r2SCAN run on originally bare monoclinic HfO2(-111) on which O has been replaced by 2 F at 5.3 per nm², recoil ejection of HfF4 from the surface, kick along the outward surface normal applied to HfF4 as a unit, bridging ligands included, 3 Hf-O, 1 Hf-F and 4 F-Hf surface bonds, Hf 1.86 Å beneath the topmost atom, 1.31 nm² supercell, T = 0 K finished: average Hf-O bond length to the surface before the kick = 2.17 Å, Hf–F distance (bond to the surface, before recoil) = 2.45 Å, average F-Hf bond length to the surface before the kick = 2.14 Å, average length of the Hf-F bonds within the group before the kick = 2.13 Å, initial net Bader charge of the group = -0.13 e, Bader charge on the kicked Hf atom before the kick = 2.74 e